Calculated properties

Co2PdNi4 (R-3m) by GGA-PBEsol → formation energy 0.07 eV/atom
In2Si2O7 (Fd-3m), Fe substituting for In, 1 in 8 by HSE06 hybrid DFT → computed max. energy gap near E<sub>F</sub> 2.660 eV, computed E<sub>LUMO</sub> − E<sub>HOMO</sub> 2.660 eV, total spin magnetic moment of the cell 5 μ_B, largest atomic spin magnetic moment 4.218 μ_B
PdAuAg (No. 5) by PET-MAD-S 1.6 (machine-learned potential) → formation energy -0.09 eV/atom
Mo<sub>4</sub>S<sub>5</sub>Se<sub>2</sub>Te, chlorine-on-selenium substitution (Cl<sub>Se</sub>) (site 2 of 2) in a sheet, 1 in 8 by GGA-PBEsol → total spin magnetic moment of the cell 1 μ_B, largest atomic spin magnetic moment 0.292 μ_B
K<sub>2</sub>PdF<sub>3</sub>Cl (No. 38), neutral vacancy on the chlorine sublattice (V<sub>Cl</sub>), 28-atom cell, from the pure elements by GGA-PBEsol → E<sub>form</sub> 2.45 eV
Ti<sub>3</sub>VMn<sub>4</sub> (No. 123) by PET-OMat-S (machine-learned potential) → atomic volume 12.9 A^3/atom
Al<sub>2</sub>PAs (No. 146), germanium-on-aluminum substitution (Ge<sub>Al</sub>) (site 3 of 4), 1 in 16 by GGA-PBEsol → substitution energy E<sub>sub</sub> 1.24 eV
CrMnSb2O8 (Cmmm), neutral He interstitial, 24-atom cell by TM (remark: not the ground state) → total spin magnetic moment of the cell 13.98 μ_B, largest atomic spin magnetic moment 3.618 μ_B
Sr2Pt4GaAl3 (P-4m2), neutral Pt vacancy (site 2 of 3), 30-atom cell by GGA-PBEsol → density of states within about 0.4 eV of the Fermi energy 0.469 states/eV per atom
Ba<sub>2</sub>SrCl<sub>6</sub> (No. 189), sulfur-on-chlorine substitution (S<sub>Cl</sub>) (12-fold site), 8.33% S by SCAN → total spin magnetic moment of the cell 1 μ_B, largest atomic spin magnetic moment 0.507 μ_B
ScS (P63/mmc), (11-20) surface, 9.0 Å film by DFT-LDA (remark: doubtful: it includes the strain energy of another functional's geometry) → surface formation energy 1.40 J/m²
InBiO<sub>2</sub> (No. 166), lead-on-indium substitution (Pb<sub>In</sub>), 1 in 7 by DFT-LDA (remark: doubtful) → substitution energy E<sub>sub</sub> 1.73 eV
Ca<sub>2</sub>SnS<sub>4</sub> (No. 55), neutral vacancy on the calcium sublattice (V<sub>Ca</sub>), 28-atom cell by r2SCAN meta-GGA → average outward breathing displacement of the defect's nearest neighbours 0.048 Å, maximum host-atom displacement Δr<sub>max</sub> 0.159 Å
Co<sub>2</sub>NiCu(11-20) surface (No. 156), 6.2 Å film by EAM (force field) → surface formation energy 2.06 J/m²
laurionite-type HPbOI(010) surface, 8.3 Å film by r2SCAN meta-GGA → ionization potential (IP) 5.57 eV
Ti6Ta2Mo (P-3), (11-20) surface, 11.8 Å film by HSE06 hybrid DFT → WF 3.44 eV
Ru<sub>5</sub>CoAl<sub>6</sub> (No. 123), neutral vacancy on the ruthenium sublattice (V<sub>Ru</sub>) (site 2 of 3), 24-atom cell, from the pure elements by r²SCAN+SOC → E<sub>form</sub> 1.64 eV
CuBiO<sub>3</sub> (No. 62) by GGA-PBEsol → a-axis lattice constant 6.597 Å, cell parameter along the b axis 7.002 Å, c lattice constant 5.290 Å, density ρ 8.713 g/cm3, mean NN distance 1.948 Å, minimum atomic pair distance r<sub>min</sub> 1.842 Å
Fe<sub>3</sub>Pt<sub>2</sub>Pd, (101) film, about 10 Å thick ({301} on the underlying tetragonal axes), with Co for the outermost Pt by GGA-PBEsol → computed bandgap 0.00 eV
AgCuNiSn (No. 40) by r2SCAN meta-GGA → atomic volume 15.1 A^3/atom
In<sub>2</sub>GaP<sub>2</sub>Sb (No. 119) by r²SCAN+rVV10 → conduction-band effective mass 0.05 m0
SrSnS<sub>2</sub>(010) surface (No. 11), 8.3 Å film by HSE06 hybrid DFT → electron affinity 2.93 eV
Pd<sub>3</sub>CuGa<sub>2</sub>(110) surface (No. 123), 4.4 Å film by r2SCAN meta-GGA → mean NN distance 2.577 Å, vertical distance between the film's topmost and bottommost nuclei 2.440 Å, minimum atomic pair distance r<sub>min</sub> 2.547 Å
CaPb2SnS4 (P2/m) by GGA-PBEsol → Hill shear modulus 32.17 GPa, polycrystalline Young's modulus (Hill) 81.89 GPa, highest Γ-point phonon frequency of the simulation cell 246.7 cm⁻¹, VRH Poisson's ratio 0.273, v<sub>L</sub> (polycrystal) 4.162 km/s, S-wave velocity of the polycrystalline material 2.327 km/s